a bilayer of GaSe-type Ga2SSe (S-Ga-Ga-Se from the bottom) on SnS2 in AbC BccB stacking (anion positions in capital letters, lowest plane first, strained to remove the lattice mismatch) was studied in rev-vdW-DF2 (remark: not checked against measurements), where its change in electrostatic potential from the bottom vacuum to the top vacuum equals 324.8 mV, its interlayer shear phonon frequency with the layers treated as rigid equals 16.3 1/cm and its ω_LBM (rigid layers) equals 30.6 1/cm.